DFT results

Formula	Symmetry	Case	Theory	Remark	Result
α-alumina	R-3c, rhombohedral	carbon-vacancy pair (C_{Al}–V_{Al}), charge +2, spin 2, about C1 symmetry, nucleus: O with 3 Al at 1.87 to 1.94 Å, 5.07 Å from the atom with the most spin, mean of 2 alike	HSE	the ground state is unsure	¹⁷O A-tensor eigenvalue of smallest magnitude 18.0 MHz; ¹⁷O principal hyperfine coupling constant (middle by magnitude) 18.2 MHz; oxygen-17 hyperfine interaction tensor eigenvalue farthest from zero -72.4 MHz; core-polarization contribution to the ¹⁷O isotropic hyperfine coupling constant 25.3 MHz
Cl-terminated Si0.5Ge0.5(001)-(2×1), pseudomorphically strained to Si (−2.0%)	-	reaction H2(g) + Cl* → H* + HCl(g) (exchange with a surface group; the two bonds swap partners) at a surface Si atom, 2.36 nm² cell	transition-state theory on r²SCAN+rVV10	not checked against measurements; one random arrangement of the alloy	log10 of the reaction rate per free site in s⁻¹ from the gas at 1 Torr and 400 °C -10.4; log10 of the reaction rate per free site in s⁻¹ from the gas at 1 Torr and 600 °C -7.0; log10 of the reaction rate per free site in s⁻¹ from the gas at 1 Torr and 800 °C -4.9; log10 of the reaction rate per free site in s⁻¹ from the gas at 1 Torr and 1000 °C -3.4
N–Re pair (neutral atoms, isolated)	-	lowest electronic state found, head-on collision, by centre-of-mass energy	scalar-relativistic PBE0	not checked against measurements; lacks spin-orbit coupling, which matters here	distance of closest approach r0 at E = 1 eV 1.304 Å; distance of closest approach r0 at E = 3 eV 1.269 Å; distance of closest approach r0 at E = 10 eV 1.182 Å; distance of closest approach r0 at E = 30 eV 1.044 Å; distance of closest approach r0 at E = 100 eV 0.850 Å
gas-phase dissociative ionization e⁻ + GeMe3(dmae) → GeMe3 + dmae⁺ (rearranged) + 2 e⁻	-	dmae: 2-dimethylaminoethoxo	B2GP-PLYP-D3(BJ)//ωB97X-D3(BJ)	not checked against measurements	Eth (thermochemical, 0 K) 8.86 eV
defect complex of an oxygen vacancy and an added nitrogen atom near the a-HfO2/a-InGa3Zn2O8 heterointerface	-	1.0 Å into the amorphous HfO2 from interface 1	HSE	one site in one model; a metastable level; this method missed its lab check	(0/-1) charge transition level above the VBM of amorphous InGa3Zn2O8 2.12 eV
bare Mo(110) facet	-	reaction Me* → CH2* + H* (ligand's decomposition on a metal; following CH4 → Me* + H), 1.12 nm² cell	r²SCAN+rVV10	-	ΔE_ZPE of activation -0.15 eV; zero-point correction to ΔE_rxn -0.15 eV
gas-phase reaction BH2OCH(CH2N(CH3)2)(CH3) → BH2OCHCH2N(CH3)2 + CH3	-	-	a collision-limit estimate on CCSD(T)//PBE0-D3(BJ) with Lindemann falloff	not checked against measurements	decadic logarithm of the maximum rate coefficient in s⁻¹ at 300 °C in 100 Pa of N2 -12.2
gaseous Si(tBu)F3⁻	-	doublet, anion of: (tert-butyl)trifluorosilane	ωB97X-D3(BJ)	the ion is at best metastable	largest ∠F–Si–F 161 degrees
amorphous InGaZnO4 containing an H_i defect	-	mean over sites	HSE	a learned potential made the glass; not checked against measurements; only 19 of 64 sites gave a value; in r2SCAN it would probably ionise first at some sites; a larger cell would probably lower r2SCAN's barrier at most sites	lowest Eb, metal-bound H → OH, single hop, charge -1 1.26 eV
hydroxylated α-cristobalite SiO2(101) (single silanols, 4.9 OH/nm²)	-	C atom (bonded to 3 C and La; one of 3 alike) of intact adsorbed La(iPrCp)3, coverage 0.61 per nm²	r²SCAN on r²SCAN+rVV10 geometries	less sure, as electrons probably drifted into a level that the hole pulls down	net Bader charge of the core-ionized carbon atom, core-hole charge included -1.25 e; change in adsorbate Bader electron population from the ground state to the core-hole state (overestimates electron transfer) 0.06
Se adatom defect in free-standing monolayer WS2 (2H phase)	-	-	HSE	not checked against measurements	E_f(q = 0), referenced to bulk Se 1.38 eV
beta-gallium oxide	-	nickel-on-gallium substitution (Ni_{Ga}), on the Ga site with 6 O neighbours at a mean 2.00 Å, net spin 1 μB at charge 0 and 2 μB at charge -1	DD-r²SCAN	such values missed their lab check	Eem for electron capture at q = 0 (vertical, if radiative) 2.26 eV; vertical photoionization energy for electron emission from charge state -1 4.61 eV
a-In–Ga–Zn–O with cation ratio In:Ga:Zn = 2:3:1	-	O atom (of a hydroxyl; neighbours Ga at 1.90 Å (which has 4 O), Ga at 1.98 Å (3 O); H at 1.003 Å; 1.0 Å from the defect) at interstitial H (charge -1; as a hydroxyl; nearest metals Ga at 2.5 Å, Ga at 2.7 Å, In at 2.8 Å, In at 3.0 Å and Ga at 3.2 Å)	LAK ΔSCF on r²SCAN geometries	a learned potential made the glass; it may ionize in a larger cell; metals trap two of the electrons, and in HSE06 such forms are almost never as stable as charge +1; without the cell's charged background, about 0.2 eV higher per unit of positive charge	ΔEB(O 1s) with respect to the pristine-film O average 0.84 eV
He–Cr pair (neutral atoms, isolated)	-	lowest electronic state found, positive if the Cr end is positive	scalar-relativistic r²SCAN	-	net electric dipole at a pair distance of 2 Å -1.64 D; net electric dipole at a pair distance of 2.2 Å -1.27 D; net electric dipole at a pair distance of 2.4 Å -0.96 D; net electric dipole at a pair distance of 2.6 Å -0.70 D; net electric dipole at a pair distance of 2.8 Å -0.51 D
titanium nitride (TiN)	Fm-3m, cubic	in tension along [111], other stresses relaxed	r²SCAN	past the first instability in r2SCAN	separation of the titanium–nitrogen neighbours most extended by the load at 32.5% applied tensile strain 2.320 Å; separation of the titanium–nitrogen neighbours most extended by the load at 35% applied tensile strain 2.342 Å; separation of the titanium–nitrogen neighbours most extended by the load at 37.5% applied tensile strain 2.363 Å; separation of the titanium–nitrogen neighbours most extended by the load at 40% applied tensile strain 2.384 Å; separation of the titanium–nitrogen neighbours most extended by the load at 42.5% applied tensile strain 2.405 Å; separation of the titanium–nitrogen neighbours most extended by the load at 45% applied tensile strain 2.425 Å
elementary step *SiCl2N(C(CH3)(NCH(CH3)2))(CH(CH3)2) → *SiClN(C(CH3)(NCH(CH3)2))(CH(CH3)2) + *Cl on the Ni/Si termination of NiSi(111)	-	-	harmonic transition-state theory on RPBE//rev-vdW-DF2	the barrier may be too low, as DFT didn't follow the whole path	decadic logarithm of the forward rate coefficient in s⁻¹ at 200 °C 8.0; decadic logarithm of the forward rate coefficient in s⁻¹ at 300 °C 8.8; decadic logarithm of the forward rate coefficient in s⁻¹ at 400 °C 9.3
a-In–Ga–Zn–O with cation ratio In:Ga:Zn = 1:1:2	-	O atom (neighbours Ga at 1.86 Å (which has 4 O), Zn at 1.97 Å (4 O), In at 2.04 Å (5 O); 3.13 Å from the defect) at an O vacancy (charge 0; the missing O was bonded to 1 In and 2 Ga; nearest metals Ga at 1.5 Å, Ga at 1.6 Å, In at 2.3 Å, Zn at 3.1 Å and Ga at 3.4 Å)	r²SCAN ΔSCF	not checked against measurements; a learned potential made the glass	ΔEB(O 1s) with respect to the pristine-film O average 0.08 eV
electron-induced dipolar dissociation of gaseous AlCl2Br into Cl⁻ and AlClBr⁺	-	-	B2GP-PLYP-D3(BJ)//ωB97X-D3(BJ)	not checked against measurements	Eth (thermochemical, 0 K) 9.00 eV
aqueous GeH3-H + OH⁻ reaction (Ge-H bond broken)	-	3 further explicit waters, etchant at 1 mol/L, associative path	ωB97M-V/SMD//B3LYP-D4	this method missed its lab check; rough, as its top isn't a saddle; ωB97M-V's barriers for Ge and SiGe are far above those from measured etch rates	gas-phase electronic term ΔE‡_gas of the Gibbs energy of activation at 25 °C 66.0 kJ mol⁻¹; implicit solvation term in ΔG‡ (25 °C) 8.2 kJ mol⁻¹; zero-point correction to the Gibbs free energy barrier at 25 °C 1.4 kJ mol⁻¹; thermal enthalpy correction to ΔG‡ (excluding ZPE) at 25 °C -0.9 kJ mol⁻¹; entropic contribution (−TΔS‡) to the Gibbs free energy of activation at 25 °C 42.7 kJ mol⁻¹
gas-phase dissociative ionization e⁻ + GeH(NMe2) → GeH⁺ + NMe2 + 2 e⁻	-	-	PBE0-D3(BJ)//ωB97X-D3(BJ)	not checked against measurements	Eth (thermochemical, 0 K) 11.07 eV
TaBe3	R-3m	r2SCAN structure	PBEsol + Boltzmann transport with a constant mean free path	the same calculation in r2SCAN missed its lab check; the mean Hall coefficient's sign depends on the scattering that is assumed	weak-field ordinary Hall coefficient at 295 K with the magnetic field along the a axis -0.712 ×10⁻¹⁰ m³/C; low-field ordinary Hall coefficient RH at 295 K for B ∥ c -1.92 ×10⁻¹⁰ m³/C; 295 K ordinary Hall coeff. (low field, avg. over directions, − for electrons, + for holes) -1.12 ×10⁻¹⁰ m³/C
CdI2 in the solid state	-	layered structure, space group P-3m1, 1 formula unit per primitive cell	rev-vdW-DF2	this method missed its lab check on differences between like compounds; melting and decomposition are ignored; this functional's sublimation energies depend on the pseudopotentials	log₁₀(P_sat/Pa) at 25 °C -9.8; log₁₀(P_sat/Pa) at 300 °C 1.3; log₁₀(P_sat/Pa) at 350 °C 2.3; log₁₀(P_sat/Pa) at 400 °C 3.1; equilibrium sublimation temperature at p = 1 Torr 616 K
HF on mono-F-terminated Si(100)-(2×1), both dimer atoms carrying one F each	-	coverage 0.85 per nm², intact	ωB97M-V//r²SCAN+rVV10	not checked against measurements	adsorption energy E_ads (negative = exothermic) -0.41 eV
amorphous In-Zn oxide (In:Zn = 1:3)	-	O atom (bonded to 1 In and 3 Zn at 2.02 to 2.17 Å) (the lower in coupling of 2 such), defect-free, quenched sample 4	r²SCAN	such values missed their lab check; a learned potential made the glass	C_Q(¹⁷O) -0.57 MHz; electric field gradient asymmetry parameter 0.74